| Crystal | Case | Theory | Remark | Result |
|---|---|---|---|---|
| bare Pnma-NiSi(010) (shortest cell edge along b) | Al atom (bonded to 3 C, and to 2 Ni of the surface) of intact adsorbed AlMe3, coverage 0.89 × 10¹⁴ cm⁻² | r2SCAN ΔSCF on r2SCAN+rVV10 geometries | its lab check passed, but had no case like this; the thin slab distorts; the surface is metastable, as it has a lower form; its calibration, in a metal, may not carry over; at best metastable, as a reacted form is lower | core-level Al 2p3/2 binding energy (from the Fermi level, calibrated to one measured line) 72.90 eV |
| gaseous GaHMeCl | name: chlorohydrido(methyl)gallium | ωB97M-V without VV10//ωB97X-D3(BJ) | - | dipole moment 2.60 D |
| the aqueous reaction HF + GaCl2(PH2)(H2O) → PH3 + GaFCl2(H2O) | undissociated molecules at 1 mol/L in pure water, no explicit solvent | ωB97M-V/SMD//B3LYP-D4 | checked against only a few measurements; the continuum hydrates HF too weakly | Gibbs energy of reaction at 25 °C -45.7 kJ/mol; electronic energy of reaction -37.6 kJ/mol |
| amorphous indium zinc oxide with an atomic In:Zn ratio of 1:3 | O atom (bonded to 1 In and 3 Zn; 3.14 Å from the defect) at an O vacancy holding one H (charge +1; as H on metal; the missing O was bonded to 4 Zn; nearest metals Zn at 1.7 Å, Zn at 2.0 Å, Zn at 2.4 Å, Zn at 2.6 Å and Zn at 3.4 Å) | HSE06 on r2SCAN geometries | such values missed their lab check; a learned potential made the glass; includes a lasting rearrangement of the glass | quadrupole coupling C_Q of ¹⁷O -1.14 MHz |
| the gas-phase dissociative electron attachment e⁻ + Ta(NEtMe) → Ta + NEtMe⁻ | - | ωB97M-V//ωB97X-D3(BJ) | not checked against measurements; an atom's spin-orbit lowering may be too small | thermochemical threshold energy at 0 K 2.80 eV |
| freestanding HfO$_2$ membrane with (011) faces and 8 cation layers, derived from the polar oIII polymorph (Pca2_1) | polar axis: c, adsorbed H$_2$O: 4 per face, cell area: 37 Å² | r2SCAN+rVV10 | not checked against measurements | spacing between cation layers 7 and 8 (counted from the polarization's positive face) 1.785 Å |
| Cu substituting for Si at the Σ19 (331)[1-10] symmetric tilt grain boundary in diamond-cubic Si | most stable site, charge 0, one solute atom per 0.97 nm² | r2SCAN meta-GGA | - | shortest Cu-Si distance from the solute 2.28 Å; Bader charge of the Cu solute -0.36 e; Hirshfeld magnetic moment of the Cu solute 0.10 μB; Voronoi volume of the Cu solute 19.2 Å³ |
| α-cristobalite SiO$_2$ (101) with silanol number α$_{OH}$ = 4.9 nm⁻² (single silanols) | C atom (in a molecule with no bond to the surface; bonded to 2 H and 2 C; one of 4 alike) of intact adsorbed HexSH, coverage 0.61 × 10¹⁴ cm⁻² | r2SCAN+rVV10 | - | bond length C-H 1.10 Å; bond length C-C 1.52 Å; height above the adsorbate-free surface's top heavy atom 2.4 Å |
| adsorbate-free Co(0001) | band of the Co-S stretch of S bonded to C and three Co (mixed with the motion of the slab's own bonds; one mode per cell) at the reacting site after the step EtSH → SEt* + H* (EtSH dissociates at a bond to H), in-plane cell area of 0.8 nm² | rev-vdW-DF2 | such values missed their lab check in r2SCAN+rVV10; the product may have lower forms | harmonic wavenumber 326 cm-1 |
| NH$_2$N* → NH$_2$* + N* on W(110) | - | RPBE//rev-vdW-DF2 | - | activation barrier from the adsorbed reactant 0.40 eV |
| krypton–bismuth neutral-atom pair in isolation | lowest-energy state found, classical scattering from the repulsive branch, Bi incident on Kr at rest, as a function of laboratory energy | scalar-relativistic r2SCAN | not checked against measurements | nuclear stopping cross section (at 349 eV) 825 eV Å²; nuclear stopping cross section (at 1048 eV) 1540 eV Å²; nuclear stopping cross section (at 3494 eV) 2880 eV Å²; nuclear stopping cross section (at 10482 eV) 4690 eV Å² |
| O_i in a-InGaZnO$_4$ | at a site where it rests at charge 0 as a peroxide ion, with O bonded to Ga at 2.04 Å, Zn at 2.16 Å, In at 2.27 Å, and O bonded to Ga at 2.06 Å, Ga at 2.15 Å, In at 2.42 Å | HSE06 hybrid DFT | a learned potential made the glass; not checked against measurements, and a related check on crystals missed; the RPA puts such levels lower in energy; one site in one model | transition level below conduction band (0/-2) 0.80 eV |
| In-substituted m-phase HfO$_2$ (P21/c) with an In cation fraction of 6.25% and a compensating O-vacancy fraction of 1.56% | fully relaxed, single Hf$_{30}$In$_2$O$_{63}$ SQS | r2SCAN+rVV10 | - | effective coordination number of In 6.1; mean bond length of In 2.168 Å; effective coordination number of Hf 6.7; mean bond length of Hf 2.124 Å; effective coordination number of O 3.4; mean bond length of O 2.127 Å |
| an N vacancy near the interface of Si3N4 on the polar faces of GaN | 5.3 Å into the amorphous Si3N4 from interface 2, the N face, (000-1), of GaN against Si3N4, at a site bonded to 3 Si, Fermi level at the VBM of GaN, against N2 molecules | r2SCAN meta-GGA | one site in one model; includes a wider rearrangement of the stack; not converged with the cell's size; not checked against measurements | formation energy (charge +3) -0.60 eV |
| gas-phase dissociative electron attachment e⁻ + GaMe2Cl → GaMeCl + CH3⁻ | - | CCSD(T)//ωB97X-D3(BJ) | not checked against measurements | thermochemical threshold energy at 0 K 3.18 eV |
| clean (110) surface of RuAl | F atom (in CF; bonded to C) of reacted CF3 (split into CF (on Ru) and 2 × F (on Al and Ru)), coverage 1.00 × 10¹⁴ cm⁻² | PBEsol ΔSCF on r2SCAN+rVV10 geometries | its lab check passed, but had no case like this; other products may be lower | core-level F 1s binding energy (from the Fermi level, calibrated to one measured line) 687.82 eV |
| the (21-34) twin boundary in hcp Ru | - | GGA-PBEsol | the same calculation in r2SCAN missed its lab check | grain boundary energy 2.145 J/m² |
| bare TiN(100) | reaction CHO2* → H* + CO2 at a full inhibitor layer of HCOOH (bound by HCOOH → CHO2* + ½ H2; 5.6 per nm²), 1.78 nm² cell | r2SCAN+rVV10 | - | Bader charge of the reacting C atom at the transition state 2.31 e; Bader charge of the reacting H atom at the transition state -0.46 e |
| dissociation of adsorbed HCHO into adsorbed HCO and H on the Al/Ir-terminated IrAl(110) surface | - | r2SCAN+rVV10//rev-vdW-DF2 | the same calculation in rev-vdW-DF2 missed its lab check | activation barrier from the adsorbed reactant 0.66 eV; energy of the transition state relative to the gas-phase reactant -0.93 eV |
| tetragonal ZrO$_2$:Ba,Nb (P42/nmc, 3.12% Ba and 6.25% Nb relative to all cations) | fully relaxed, single Zr$_{29}$Nb$_2$BaO$_{64}$ SQS | GGA-PBEsol | the same calculation in r2SCAN+rVV10 missed its lab check; the tetragonal cell is distorted, and is tetragonal only on average; the cell is held, and may deform if free | mean static permittivity (at fixed strain) 43.7; lowest principal static permittivity (at fixed strain) 22.9; middle principal static permittivity (at fixed strain) 50.2; highest principal static permittivity (at fixed strain) 57.9 |
| amorphous Ta$_2$O$_5$ with 4.7 OH/nm² | MoO2Cl2 adsorbed on a full inhibitor layer of bis(dimethylamino)dimethylsilane (bound by SiMe2(NMe2)2 + H* → SiC4H12N* + C2H7N; 3.1 per nm²), less one molecule per cell,, A = 1.27 nm² per cell | optB88-vdW//r2SCAN+rVV10 | not checked against measurements; a better pose may have been missed; one patch of a glass that a learned potential made; the slab has a lower form | molecular adsorption energy (negative if bound) -0.58 eV |
| amorphous indium gallium oxide with an atomic In:Ga ratio of 2:1 | O atom (bonded to 3 In and 1 Ga; 2.02 Å from the defect) at interstitial H (charge -1; as a hydroxyl; nearest metals Ga at 2.3 Å, In at 2.6 Å, Ga at 2.7 Å, In at 3.0 Å and Ga at 3.5 Å) | HSE06 on r2SCAN geometries | such values missed their lab check; a learned potential made the glass; it may ionize in a larger cell; metals trap two of the electrons, and in HSE06 such forms are almost never as stable as charge +1; includes a lasting rearrangement of the glass | quadrupole coupling C_Q of ¹⁷O -4.24 MHz |
| anatase TiO$_2$:Si (4 Si_Ti per 8 f.u.) | space group P2221, single quasi-random configuration, referred to ideal anatase axes with a ≤ b, one domain at 0 K, cell clamped at its stress-free size and shape | DFT-LDA | the same calculation in r2SCAN+rVV10 missed its lab check; a very soft mode makes the permittivity uncertain along one axis | mean static permittivity 18.5; static permittivity along a 20.7; static permittivity along b 20.7; static permittivity along c 14.2 |
| the reaction CHCHCHC* → CCHCHC* + H* on Ir(211) | - | rev-vdW-DF2 | not checked against measurements | reaction energy (each species adsorbed separately) -0.09 eV |